Simulation summary

Compound, Space group, System, Functional, Remark, Result
reaction PtF6(g) + 6 CH3CH2I(g) + 3 H2(g) → Pt(s) + 6 C2H4(g) + 6 HF(g) + 6 HI(g), -, -, rev-vdW-DF2, "this method missed its lab check, putting depositions too far uphill", "electronic energy of reaction -1.83 eV; ΔG_rxn (200 °C, each gas at 1 bar) -7.91 eV; ΔG_rxn (300 °C, each gas at 1 bar) -9.05 eV; ΔG_rxn (400 °C, each gas at 1 bar) -10.18 eV"
surface step RuCl4* + B* → RuCl3* + BCl* on an Ru(0001) slab carrying 23.6 preadsorbed B atoms per nm², -, slab cell with a surface area of 1.02 nm², harmonic transition-state theory on RPBE//rev-vdW-DF2, "the surface itself rearranges; a bond is so stretched that an adsorbate may be little more than its pieces; an adsorbed state may be short-lived; the layer has a lower arrangement that the search missed; the barrier may be far too high, as the path may not begin at the reactant's lowest pose; the search may have missed a lower arrangement of the layer; the barrier may be far too high, as the top wasn't joined to the reactant; the barrier may be too low, as DFT didn't follow the whole path; no saddle, as the path falls straight to the products; may be too fast, as any rise to the separated fragments isn't counted", base-10 logarithm of the per-site forward rate constant in s⁻¹ at 200 °C and unit coverages 5.6; base-10 logarithm of the per-site forward rate constant in s⁻¹ at 300 °C and unit coverages 6.9; base-10 logarithm of the per-site forward rate constant in s⁻¹ at 400 °C and unit coverages 7.9
amorphous InGaO_x (In/Ga = 3/1), -, "O atom (bonded to 3 In; 3.84 Å from the defect) at an O vacancy with one H 3.2 Å away (charge -1; as H on metal; the missing O was bonded to 4 In; the metals nearest to the vacant site are In at 1.8 Å, In at 1.8 Å, In at 2.4 Å, In at 3.8 Å and In at 3.8 Å)", r2SCAN, "such values missed their lab check; a learned potential made the glass; metals trap two of the electrons, and in HSE06 such forms are almost never as stable as charge +1", ¹⁷O quadrupole coupling C_Q (eQV_zz/h) 4.53 MHz; EFG asymmetry parameter η 0.53
AuAl2, Fm-3m, "Br trapped at a vacancy of Au, Br next to 8 Al", r2SCAN, "not checked against measurements; the lowest interstitial has a host atom off its site, which may take a high barrier to reach; in the undisturbed crystal it would dissolve less, bind to vacancies much more strongly and perhaps move faster", "E_b of interstitial Br to the vacancy (no ZPE, E_b > 0 for attraction) 3.26 eV; ZPE-corrected binding energy of interstitial bromine to the vacancy (positive for attraction) 3.27 eV"
cyclo[CCH(O)CH2CH2CCHCH2CH2] adsorbed on Ir(100), -, -, rev-vdW-DF2, "some starts fell apart, so it may be short-lived", net QTAIM charge on the adsorbate -0.77 e; ΔΦ upon adsorption (1 adsorbate per 1.19 nm²) -1.15 eV; upper end of the adsorbate's harmonic vibrational spectrum 2987 cm-1
zinc-blende GaSb, F-43m, "Na on Ga's site, charge -2, Na relaxed off the site, like an interstitial beside a vacancy, no free-carrier scattering, 1e20 defects/cm³", r²SCAN + T-matrix and Boltzmann transport, this method missed its lab check on dopants that give free carriers, "avg. phonon-defect scattering rate (ΔM only, f = 0.5 THz) 0.0083 ns⁻¹; avg. phonon-defect scattering rate (ΔM only, f = 1 THz) 0.17 ns⁻¹; avg. phonon-defect scattering rate (ΔM only, f = 1.5 THz) 2.2 ns⁻¹; avg. phonon-defect scattering rate (ΔM only, f = 2 THz) 11 ns⁻¹; avg. phonon-defect scattering rate (ΔM only, f = 3 THz) 1.7 ns⁻¹"
oxygen interstitial close to the amorphous HfO2/amorphous SiO2 interface, -, "4.0 Å from interface 1 in a-SiO2, bonded to 2 O for q = +2 and to 3 Hf for q = -2", HISS, one site in one model; a metastable level in HSE06; the defect moves or rebonds away from this site; its depth differs with its charge; the same calculation in HSE06 missed its lab check, thermodynamic transition level ε(0/-1) relative to the valence band maximum of amorphous HfO2 2.59 eV
rutile MgF2, P42/mnm, "Be dopant on a Mg site (Be_Mg), chemical potentials referenced to the elemental phases", r²SCAN with HSE06 band edges, not checked against measurements, energy of defect formation with the Fermi level at the gap centre 2.29 eV; thermodynamically stable charge state at E_F = E_VBM + E_g/2 0.00 e